Calculated properties

## gaseous AgF2, name: silver difluoride
G0W0@ωB97X-D3(BJ)//ωB97X-D3(BJ) results
remark: not checked against measurements
BE of occupied level 1 (levels counted from the highest, degeneracies grouped): 12.8 eV
BE of occupied level 2 (levels counted from the highest, degeneracies grouped): 12.9 eV
BE of occupied level 3 (levels counted from the highest, degeneracies grouped): 13.2 eV
BE of occupied level 4 (levels counted from the highest, degeneracies grouped): 13.8 eV
BE of occupied level 5 (levels counted from the highest, degeneracies grouped): 14.3 eV
BE of occupied level 6 (levels counted from the highest, degeneracies grouped): 15.5 eV

## gaseous ZnEt(OSiH3), name: ethyl(siloxo)zinc
G0W0@ωB97X-D3(BJ)//ωB97X-D3(BJ) results
BE of occupied level 1 (levels counted from the highest, degeneracies grouped): 10.4 eV